According to PBEsol, LiCuGa2Se2S2 [C2, monoclinic] (remark: doubtful) has a mean electronic dielectric constant ε∞ of 7.607 and a directionally averaged long-wavelength refractive index of 2.758.